formula, space group, system, functional, remark, result
GaMnSe₂I, P2/m, -, MS2, not the ground state, net magnetic moment μ 1.0 μ_B/atom
cubic lanthanum dihydride, -, "ε = +1.5% along [001], all other strain components zero", PBE, -, lowest zone-centre optic mode frequency (negative when imaginary) 769.3 cm-1
NiMnH₄, Cmmm, -, PBE, -, net magnetic moment μ 0.6 μ_B/atom
Se (selenium), P3₁21, -, PBE, doubtful: it includes the strain energy of another functional's geometry, energy relative to the P3221 phase -0.05 meV/atom
α-Ga2O3, R-3c, +1.2% biaxial strain in the (0001) plane, PBEsol, -, E(ε) − E(0) 3.951 meV/atom; mean biaxial stress (tension positive) 5.344 GPa
Ti₃CN₂, Immm, "-2.4% equibiaxial strain in (001), other strain components zero", GFN1-xTB (tight binding), -, E(ε) − E(0) 20.10 meV/atom; mean biaxial stress (tension positive) -15.51 GPa
Pt₂PdCo₃, P3m1, -, revPBE, -, cell volume per atom 14 A^3/atom
Cd₂SSe, P4̄m2, -, MACE-MPA-0 (machine-learned potential), -, incompressibility 44 GPa